Computed values

[r2SCAN] Zn₂Ge₂As₃P (space group C2, No. 5): bulk modulus = 73 GPa
[r2SCAN] Ho3Fe2Ge4 (space group C2/m): bulk modulus = 94 GPa
[r2SCAN+rVV10] Rb2SiAs2 (space group Ibam): bulk modulus = 24 GPa
[r2SCAN] Ba4SrO5 (space group I4/m): bulk modulus = 78 GPa
[r2SCAN] LiAlO2 (space group P41212): bulk modulus = 101 GPa
[r2SCAN] Ca3In(BO3)3 (space group R-3): bulk modulus = 65 GPa
[r2SCAN] GaSbO₄ (gallium antimonate) (space group Cmmm, No. 65): bulk modulus = 210 GPa
[r2SCAN] Eu₂IrGa₃ (space group Cm, No. 8): bulk modulus = 55 GPa
[r2SCAN] NaMgVO₄ (space group Cmcm, No. 63): bulk modulus = 96 GPa
[r2SCAN+rVV10] Sr₆HfO₈ (space group Fm-3m, No. 225): bulk modulus = 97 GPa
[r2SCAN] Na₂Te₄O₉ (sodium tetratellurite) (space group P-1, No. 2): bulk modulus = 31 GPa
[r2SCAN+rVV10] stannite CuZn₂InSe₄: bulk modulus = 66 GPa